compound; functional; activation barrier from the adsorbed reactant [eV]
loss of one H atom from adsorbed SiH₂Cl to the Ni(111) surface, leaving SiHCl* and H*; RPBE//rev-vdW-DF2; 0.26